1. N2O3Ti3 (space group Cmcm): the study of doping limits (r2SCAN+rVV10, against HSE06's band edges) CBM energy minus n-type Fermi-level pinning energy 0.81 eV, E_F − E_V at the p-type doping limit 2.00 eV
2. Cs2GeSb4Zn3 (space group C222): r2SCAN, harmonic r2SCAN wavenumber of the lowest Γ-point optical phonon (negative when imaginary) -22 cm^-1, r2SCAN wavenumber of the highest optical mode at Γ excluding the non-analytical term 204 cm^-1, lowest cell-doubling phonon frequency (r2SCAN, negative if imaginary) -32 cm^-1, most negative vibrational frequency with the r2SCAN meta-GGA (0 if all frequencies are real) -32 cm^-1, highest phonon frequency calculated with r2SCAN 205 cm^-1
3. Nb3O10Sr4 (space group P21/c): r2SCAN+rVV10 magnetic moment 0.00 μ_B/atom
4. Cd2GaN4P (space group I-4): a search for surface states (r2SCAN) (remark: may differ on a face or cut of like energy) computed in-gap extent of unoccupied surface states below the bulk CBM 0.03 eV, computed energy by which filled surface states extend into the bandgap 0.45 eV, computed portion of the bandgap spanned by surface states 0.48 eV